With PBEsol, we obtain for interstitial F transport along the Σ3 (112)[1-10] symmetric tilt grain boundary of CsCl-prototype IrAl (remark: not checked against measurements) an E_seg relative to the same defect in bulk IrAl (negative = bound) of -2.04 eV.